DFT results

Formula, Space group, Theory, ΔH_f [eV/atom]
BiTe3Tl3, No. 160, r2SCAN+rVV10, -0.26